{"compound": "monoclinic Nb12WO33(10-1) slab", "system": "O-terminated, with a half-occupied layer of Nb, a half-occupied layer of O, O (out of 3 O), a half-occupied layer of Nb, 2 O (out of 3 O), a half-occupied layer of O, a half-occupied layer of Nb and O beneath, from the bulk band edges", "method": "HSE06", "EA [eV]": 3.92}
{"compound": "Rb2AgAs3Se6", "space_group": "P21/c", "system": "Ag vacancy, in the growth that favours it most", "method": "r2SCAN+rVV10 with HSE06 band edges", "remark": "further charges may be stable", "energy of defect formation with the Fermi level at the gap centre [eV]": 0.12}
{"compound": "orthorhombic Sr2Ge(100) slab", "space_group": "Pnma", "system": "Sr-terminated, with Sr and 2 Ge beneath, from the bulk band edges", "method": "r2SCAN", "ionization energy [eV]": 2.26}
{"compound": "Ba2CuF6(104) slab", "space_group": "I4/mmm", "system": "terminated by 1.5 F (out of CuF6), with Ba, CuF4.5 (out of CuF6) and Ba beneath, from the bulk band edges", "method": "r2SCAN", "ionization energy [eV]": 5.40}
{"compound": "ZnSn0.375Ge0.625As2", "space_group": "I-42d", "system": "random solid solution", "method": "r2SCAN+rVV10", "average Sn–As nearest-neighbor distance [Å]": 2.60, "average Ge–As nearest-neighbor distance [Å]": 2.45}
{"compound": "Al2Se3", "space_group": "Cc", "system": "titanium on the aluminum site, site 4a at 0.03 0.25 0.5", "method": "r2SCAN+rVV10 with HSE06 band edges", "PL FWHM (300 K, electron capture, initial charge +1) [eV]": 0.32}
{"compound": "MnSn5Se6", "space_group": "C2/m", "system": "(10-1) surface, ending in Se over MnSn5Se4, from the bulk band edges", "method": "r2SCAN+rVV10", "EA [eV]": 3.84}
{"compound": "NdTe2Se(010) slab", "space_group": "Cmcm", "system": "terminated by 2 Te, with Nd beneath", "method": "r2SCAN+rVV10", "Te surface-atom displacement along the outward normal, referenced to the slab center [Å]": 0.01}
{"compound": "2H-MoS2", "space_group": "P6_3/mmc", "system": "fluorine-tantalum pair (F_{S}–Ta_{Mo})", "method": "HSE06", "binding energy E_b (F_{S}¹⁺ + Ta_{Mo}¹⁻ → (F_{S}-Ta_{Mo})⁰, positive means attraction) [eV]": 0.83, "binding energy E_b (F_{S}⁰ + Ta_{Mo}¹⁻ → (F_{S}-Ta_{Mo})¹⁻, positive means attraction) [eV]": 0.36}
{"compound": "rutile GeO2", "system": "vacancy-hydrogen pair (V_{Ge}–H_{i})", "method": "PBE0", "remark": "v_Ge–H_i can rearrange into a lower defect", "(2−/3−) charge transition level above the VBM [eV]": 2.11}
{"compound": "TiO2-II(110) slab", "space_group": "Pbcn", "system": "O-terminated, with Ti beneath", "method": "r2SCAN", "isotropic surface stress f (tensile positive) [N/m]": 2.3}
{"compound": "cristobalite-type BPO4", "space_group": "I-4", "system": "beryllium on the boron site, in the growth that favours it most", "method": "r2SCAN with HSE06 band edges", "remark": "further charges may be stable", "energy of defect formation with the Fermi level at the gap centre [eV]": -0.75}
{"compound": "Ga0.65In0.35TaO4", "space_group": "P2/c", "system": "random solid solution", "method": "r2SCAN", "average Ga–O nearest-neighbor distance [Å]": 2.01, "average In–O nearest-neighbor distance [Å]": 2.14}
{"compound": "La4GeSe3", "space_group": "I4/mmm", "method": "r2SCAN+rVV10", "nearest-neighbour bond length d(La–Ge) [Å]": 3.02, "nearest-neighbour bond length d(La–Se) [Å]": 3.06}
{"compound": "β-Ga2O3", "system": "carbon-calcium pair (C_{O}–Ca_{Ga})", "method": "HSE06", "(0/2−) charge transition level above the VBM [eV]": 3.68, "(0/2−) charge transition level below the CBM [eV]": 0.50}
{"compound": "Mn4Co3(10-11) slab", "space_group": "R-3", "system": "terminated by a half-occupied layer of Mn, with Mn and Co beneath", "method": "r2SCAN", "Mn surface-atom displacement along the outward normal, referenced to the slab center [Å]": 0.22}